{"formula": "alpha-quartz SiO2", "case": "B_{i} defect, spin magnetic moments of 1 and 0 μB in charge states +2 and +1, respectively, metastable in charge state +1", "xc": "r2SCAN", "remark": "one charge is never the lowest (negative U); one vibration describes it poorly; such values missed their lab check", "Huang–Rhys factor in charge state +2, starting from the geometry of charge state +1": 69, "1D effective phonon energy ħΩ, charge +2, +2/+1 CCD [meV]": 40, "Huang–Rhys factor in charge state +1, starting from the geometry of charge state +2": 68, "1D effective phonon energy ħΩ, charge +1, +2/+1 CCD [meV]": 31, "emission linewidth at 0 K for electron capture by the +2 charge state [eV]": 0.54}